[DFT-HSE06] B2PSb (I-42d, No. 122), lattice parameters set to B2PAs values: elastic stiffness constant C33 = 378.6 GPa, elastic stiffness constant C44 = 186.9 GPa, Poisson's ratio νH in the Hill approximation = 0.233, vL (polycrystal) = 8.647 km/s, vt (polycrystal) = 5.100 km/s, Debye temperature (elastic) = 725.0 K
[rev-vdW-DF2] 1T-ZrSe2 (P-3m1, No. 164): elastic stiffness constant C33 = 40.80 GPa, elastic stiffness constant C44 = 12.78 GPa, Poisson's ratio νH in the Hill approximation = 0.209
[GAM] Cu2YLaO4 (P-3m1, No. 164): elastic stiffness constant C33 = 214.6 GPa, elastic stiffness constant C44 = 14.59 GPa, Poisson's ratio νH in the Hill approximation = 0.358, vL (polycrystal) = 5.299 km/s, vt (polycrystal) = 2.491 km/s, Debye temperature (elastic) = 321.8 K
[BEEF-vdW] CdSc2CSn (P4/mmm): elastic stiffness constant C33 = 146.8 GPa, elastic stiffness constant C44 = 50.23 GPa, Poisson's ratio νH in the Hill approximation = 0.228, vL (polycrystal) = 5.321 km/s, vt (polycrystal) = 3.160 km/s, Debye temperature (elastic) = 389.4 K
[DFT-r2SCAN] Cr4Al (I4/m): elastic stiffness constant C33 = 427.1 GPa, elastic stiffness constant C44 = 131.8 GPa, Poisson's ratio νH in the Hill approximation = 0.262, vL (polycrystal) = 7.897 km/s, vt (polycrystal) = 4.484 km/s, Debye temperature (elastic) = 651.7 K
[DFT-r2SCAN] Hg3MgSSe3 (P3m1, No. 156): elastic stiffness constant C33 = 81.89 GPa, elastic stiffness constant C44 = 11.63 GPa, Poisson's ratio νH in the Hill approximation = 0.374, vL (polycrystal) = 3.243 km/s, vt (polycrystal) = 1.455 km/s, Debye temperature (elastic) = 160.8 K
[DFT-PBEsol] HfSrTeO6 (P312, No. 149): elastic stiffness constant C33 = 94.19 GPa, elastic stiffness constant C44 = 38.88 GPa, Poisson's ratio νH in the Hill approximation = 0.298, vL (polycrystal) = 4.991 km/s, vt (polycrystal) = 2.679 km/s, Debye temperature (elastic) = 363.9 K
[DFT-HSE06] HgRh3La2 (R-3m, No. 166): elastic stiffness constant C33 = 224.4 GPa, elastic stiffness constant C44 = 28.59 GPa, Poisson's ratio νH in the Hill approximation = 0.358, vL (polycrystal) = 3.849 km/s, vt (polycrystal) = 1.810 km/s, Debye temperature (elastic) = 223.1 K